Within HSE06 on r2SCAN geometries, the 24 In atoms in reduced-density amorphous InGaZnO₄ (ρ = 4.75 g cm⁻³) (quenched structure 4, no defects) (remark: such values missed their lab check, which had only other elements; a learned potential made the glass) is found to have an average absolute nuclear quadrupole coupling constant C_Q of ¹¹⁵In across all sites of 245 MHz, an average magnitude of C_Q(¹¹⁵In) for the 4 In atoms bonded to 4 O of 274 MHz and an average magnitude of C_Q(¹¹⁵In) for the 19 In atoms bonded to 5 O of 243 MHz.